Calculations on P63/mmc V2AlC(10-10) on Fm-3m CaTe(100) with r²SCAN+rVV10 (remark: this method failed a lab check: work of separation) yield a work of separation W<sub>sep</sub> of 0.773 J/m^2.